Computed values

Calculations on the aqueous cleavage of the In-O bond of In(OH)2(H2O)-OZn(OH)(H2O)2 (a cluster model of an oxide of In, Ga, Zn or Sn, such as IGZO or ITO) by HF with H3O⁺ (3 further explicit waters, etchant at 1 mol/L, its parts already together, a path on which the metal first binds the new group) with ωB97M-V/SMD//B3LYP-D4 (remark: this method missed its lab check; includes the metal's uptake of water; the metal may hold too few waters; forms with a further bridge, which can be much lower, were left out) yield an electronic energy of the first transition state (In-F bond formation) relative to the separated reactants of -173.3 kJ/mol, an electronic energy, with respect to the isolated reactants, of the intermediate with the bond unbroken and a new group other than H2O bound to the metal centre of -199.4 kJ/mol and a ΔE(TS2, In–O cleavage + H transfer) vs. separated reactants of -151.7 kJ/mol.

With ωB97M(2) with measured sublimation enthalpies, we obtain for the reaction Rh(EtCp)(chd)(g) + 17/2 H2(g) → Rh(s) + C6H6(g) + 7 CH4(g) (chd: 1,3-cyclohexadiene) (remark: the same calculation in ωB97M-V missed its lab check) a reaction enthalpy ΔH at T = 298 K of -6.43 eV.

Calculations on a pair made of a substitutional indium dopant and a substitutional sulfur dopant (In_Si–S_Si) in elemental silicon (M_tot = 0 μ_B at q = +1, M_tot = 1 μ_B at q = 0) with DFT (r2SCAN) (remark: such barriers missed their lab check, and real ones can be far lower) yield a Marcus barrier height for electron trapping at the defect with charge +1 of 0.08 eV, a ΔEb for hole capture, q = 0 (classical, from potential energy curves along the configuration coordinate) of 1.74 eV and a ΔEb for h⁺ capture (Marcus), initial charge state 0 of 2.06 eV.

With ωB97X-D3(BJ), we obtain for the reactant complex of the gas-phase abstraction Rh(Me-amd)(CO)2 + O → Rh(CH3NC(CH3)NCH2)(CO)2 + OH (triplet; Me-amd: N,N'-dimethylacetamidinate) a relative entropy at 298 K and 1 bar (vs. separated reactants) of -127.7 J/(mol K), a rhodium–oxygen interatomic distance for the additional bond joining the reactants of 2.10 Å, a Mayer bond order of the additional Rh–O bond between the two reactants of 0.81, a net Hirshfeld charge on the first reactant moiety of 0.34 e and a net unpaired spin population on the atoms from the first reactant of 0.75.

With rev-vdW-DF2, we obtain for the band of the torsion of OH bonded to Si (mixed with the motion of the slab's own bonds; the highest in wavenumber of 3 such; one mode per cell) at the reacting site after the step Si-O-H* + HfCl4 → Si-O-HfCl3* + HCl (earlier: SiCl4 binds at O-H and loses Cl as HCl, then H2O replaces the grafted group's Cl with OH, releasing HCl (three times)) on alpha-cristobalite SiO2 (101) surface carrying 4.9 × 10¹⁴ single silanols/cm² (simulation cell of 1.6 nm²) (remark: not checked against measurements; the product may have lower forms; less sure, as it couples to atoms that were held) an absolute IR intensity A per cell (E-field perpendicular to the surface) of 18 km/mol.

Calculations on the ligand transfer F* + BBr3 → Br* + BFBr2, which hands Br to a top Zr atom (originally bonded to 5 F and 3 O) on F-terminated m-ZrO2(-111) (18.0 F nm⁻²) (cell area 1.33 nm²) with r2SCAN+rVV10 (remark: the starting site has a lower form; the surface is metastable, as it has a lower form) yield a zero-point correction to the activation barrier from the adsorbed state of -0.02 eV, a difference in zero-point vibrational energy between the transition state and the separated reactants of -0.01 eV, a ZPE correction to E_ads before reaction of 0.01 eV and a zero-point energy correction to the reaction energy, from separated reactants to separated products of 0.02 eV.

With PBEsol on rescaled r2SCAN geometries, we obtain for a free-standing 0.42 nm thick (100) film of Cu3Al (Pmmn) (with the a axis shorter than b, 2 atomic layers, 300 K, current along [001]) (remark: not checked against measurements) a ballistic conductance per unit width of 6.36 G₀/nm, a specific ballistic conductance Gb/A of 1.18 ×10¹⁵ S/m², a bulk-normalized ballistic conductance per area of 1.23 and a conductivity relative to bulk at the same constant relaxation time of 1.21.

With binary-encounter-Bethe (BEB) theory on G0W0 levels//ωB97X-D3(BJ), we obtain for gaseous TiCpCl3 (name: trichloro(cyclopentadienyl)titanium) (remark: not checked against measurements) a 10 eV total electron ionisation (EI) cross-section of 0.0366 Å², a 12 eV total electron ionisation (EI) cross-section of 0.801 Å², a 15 eV total electron ionisation (EI) cross-section of 4.05 Å², a 20 eV total electron ionisation (EI) cross-section of 9.87 Å², a 30 eV total electron ionisation (EI) cross-section of 17.8 Å² and a 50 eV total electron ionisation (EI) cross-section of 24.1 Å².

With DD-PBE0 on HSE06 geometries, we obtain for interstitial Pt in 4H-SiC (P63mc) (4H polytype, charge +1, spin 1/2, about C1 symmetry, nucleus: C with 4 Si at 1.84 to 2.04 Å and 1 Pt at 2.18 Å, 3.38 Å from the atom with the most spin) an isotropic ¹³C hyperfine coupling constant of 1.70 MHz, an axial component b of the carbon-13 hyperfine tensor (A∥ = a + 2b) of 5.53 MHz and a Voronoi atomic spin population ρ of 0.051 electrons.

Calculations on an O atom (bonded to 3 In and 1 Zn; 2.89 Å from the defect) at interstitial H (charge +1; as a hydroxyl; nearest metals Zn at 2.5 Å, Zn at 2.5 Å, In at 2.7 Å, In at 2.7 Å and In at 2.8 Å) in In-Zn-O in the amorphous phase (In:Zn at. ratio 5:1) with DFT (r2SCAN) (remark: not checked against measurements; a learned potential made the glass; without the cell's charged background, about 0.2 eV higher per unit of positive charge; with the core hole its sign may differ) yield an O 1s binding energy shift without final-state effects, relative to the O average in the defect-free film of -0.16 eV and an initial-state chemical shift of the O 1s XPS binding energy from the same atom's defect-free value of -0.09 eV.

Calculations on an ordered alloy with Mn on 1 of 16 Cu sites in Cu (Fm-3m) (neutral Cu15Mn cell of symmetry Im-3m, in tension along [110], other stresses relaxed) with DFT (r2SCAN) (remark: not checked against measurements; earlier instabilities weren't tested) yield a tensile σ_ideal (first true-stress peak) of 4.97 GPa, a nominal tensile strain at the stress maximum of 7.5 % and a Δσ_ideal/σ_ideal(pure host) of -8.5 %.

With r2SCAN ΔSCF on r2SCAN+rVV10 geometries, we obtain for a W atom (in F5W; bonded to 5 F, and to N of the surface) of the adsorbed product of the step WF6 → WF5* + F* on clean (10-10) surface of GaN (at a coverage of 1.01/nm²) (remark: not checked against measurements; the product may have lower forms; less sure, as electrons probably drifted into a level that the hole pulls down; less sure for a transition metal in a compound) a W 4f7/2 CLS relative to W coordinated to 6 F in an isolated WF6 molecule of -4.66 eV and a final-state term of ΔBE(W 4f7/2) vs. gas-phase WF6 (reference W bonded to 6 F) of -3.11 eV.

Calculations on the band of the symmetric Ir-O stretch of OH bonded to two Ir (one mode per cell) at the reacting site after the step H2O → OH* + H* (H2O dissociates at a bond to H) on pristine Ir(111) (simulation cell of 1.0 nm²) with r2SCAN+rVV10 (remark: not checked against measurements; the product may have lower forms) yield an absolute IR intensity A per cell (E-field perpendicular to the surface) of 4.8 km/mol.

With optB86b-vdW on r2SCAN geometries, we obtain for Zn migration by the vacancy mechanism in TaN (P-6m2) (on N's site, paired with a vacancy of N) (remark: not checked against measurements; activation energies built on it missed their lab check) an in-plane migration barrier, (001) plane of 3.34 eV, an upper bound on the 3D migration barrier of 5.60 eV and a highest saddle-point energy for solute jumps, relative to the most stable solute–vacancy pair of 1.12 eV.

With hybrid DFT (HSE06), we obtain for a pair made of a nitrogen-on-boron antisite defect and a boron-site vacancy (N_B–V_B) in hexagonal boron nitride (at the measured lattice, charge +1, spin 1, about C2v symmetry, nucleus: N with 1 N at 1.36 Å and 2 B at 1.44 to 1.45 Å, 1.36 Å from the atom with the most spin, mean of 2 alike) a ¹⁴N isotropic hyperfine coupling constant of -1.08 MHz, a nitrogen-14 anisotropic hyperfine parameter (A∥ − a)/2 of 2.61 MHz, a ¹⁴N NQCC of 3.40 MHz, a ηQ of 0.05, a Voronoi atomic spin population ρ of 0.093 electrons and a p contribution to the site's PAW-sphere spin magnetisation of 0.048 electrons.

Calculations on the aqueous oxidation of the Si-As bond of SiH2(OH)-AsH2 (a cluster model of arsenic-doped silicon) by H2SO5 (3 further explicit waters, etchant at 1 mol/L, its parts already together, multistep oxidation) with r2SCAN-D4/SMD//B3LYP-D4 (remark: this method missed its lab check) yield a ΔG of the reactant complex vs. separated reactants (25 °C) of 12.9 kJ/mol, a ΔG(TS1) relative to the separated reactants, As-O bond forming and O-O bond breaking, 25 °C of 40.1 kJ/mol, a Gibbs energy of the intermediate relative to the separated reactants (with the bond whole after the oxidant has split, 25 °C) of -263.2 kJ/mol, a Gibbs energy of the second transition state relative to the separated reactants, Si–O forms and Si–As breaks, 25 °C of -248.7 kJ/mol and a G_rel of the product complex (25 °C, reference: infinitely separated reactants) of -368.0 kJ/mol.

With RPBE//rev-vdW-DF2, we obtain for the reaction Cu(hfac)(cod)* → Cu(cyclo[CH2CH2CHCHCH2CHCHCH])(hfac)* + H* on Al-terminated θ-CuAl2(001) precovered with 21.9 Cu per nm² (1.83 nm² cell, cod: 1,5-cyclooctadiene, hfac: hexafluoroacetylacetonate) (remark: the surface itself rearranges; the layer rearranges into a lower form than its reference; an adsorbed state may be short-lived; it may split as it lands; the barrier may be far too high, as the path may not begin at the reactant's lowest pose; counts from the reactant's rearranged layer; the top may be too high, as its layer is in a higher form than the reactant's; the layer is metastable; the reactant is unbound in this method, so this means little) an activation energy (Ea) relative to the adsorbed reactant state of 0.98 eV.

Calculations on a C atom (in CH3In; bonded to 3 H and In) of reacted InMe3 (split into CH3In (on Pt) and 2 × CH3 (on Pt)) on bare Pt(111) surface (at a coverage of 0.94/nm²) with RPBE ΔSCF on r2SCAN+rVV10 geometries (remark: not checked against measurements; other products may be lower; a charge-transfer final state, so the main line may lie higher) yield a C 1s CLS (ref.: C bonded to 3 H and In in InMe3 gas, WF of adsorbate-free surface added) of -0.07 eV.

With DFT (r2SCAN), we obtain for the Cl_Mo + O_i defect complex in cubic molybdenum (Im-3m) (108-site supercell, pair distance 2.71 Å, no shared host neighbors, O coordinated to 5 Mo) a shortest O-Mo interatomic distance of 1.94 Å.

Calculations on a pair made of hafnium-site magnesium and an oxygen-site vacancy (Mg_Hf–V_O) in hafnium zirconate (Pc) (spin-1/2 center of approximate C1 symmetry in the +1 charge state, on the O site bonded to 2 Hf and 1 Zr (mean bond length 2.11 Å), polar o-phase, Hf and Zr ordered on alternate (001) planes) with DD-PBE0 on HSE06 geometries (remark: this charge is never the stable one) yield a total spin-up minus spin-down population of the Hf atoms of 0.00 electrons, a total spin-up minus spin-down population of the Mg atoms of 0.00 electrons, a total spin-up minus spin-down population of the O atoms of 1.03 electrons and a total spin-up minus spin-down population of the Zr atoms of -0.03 electrons.

Calculations on the second intermediate in the aqueous cleavage of the Si-O bond of Si(OSiH3)(OH)2-OSiH3 (a cluster model of SiO2) by acid hydrolysis with H3O⁺ (4 further explicit waters, etchant at 1 mol/L, associative path; at this point: adduct) with B3LYP-D4/C-PCM yield a Si–O(leaving group) distance of 1.643 Å.

With r2SCAN+rVV10//rev-vdW-DF2, we obtain for adsorbed CH3CH2OH → adsorbed CH3CH2O + adsorbed H on Ru(0001) bearing 1.9 adsorbed chd per nm² (1.59 nm² cell, chd: 1,3-cyclohexadiene) (remark: the same calculation in rev-vdW-DF2 missed its lab check on clean surfaces' barriers; the clean surface's cell may differ in width) a change in transition-state energy from the clean surface, with both energies relative to the gas of 0.16 eV.

Calculations on a surface Si atom (bonded to 4 Ni and Si, and to N of the adsorbate; level with the adsorbate-free surface's top heavy atom) beside intact adsorbed tBuNH2 on bare (010) surface of NiSi (space group Pnma, b < a and b < c) (at a coverage of 0.89/nm²) with RPBE ΔSCF on r2SCAN+rVV10 geometries (remark: its lab check passed, but had no case like this; the thin slab distorts; the surface is metastable, as it has a lower form) yield a Si 2p3/2 core-level binding energy (CLBE, Fermi-level reference, aligned to one measured peak) of 99.91 eV and a Si 2p3/2 core-level shift with respect to the substrate line of 0.23 eV.

Calculations on Co on Sn's site in rutile SnO2 (P42/mnm) (in its lowest form at each charge) with DD-r2SCAN (remark: the spin is unsure; not checked against measurements) yield a V_rel (q = +1, EF = VBM) of -9.9 Å^3 and a relaxation volume of the defect with charge +1, electron chemical potential at the CBM of -1.3 Å^3.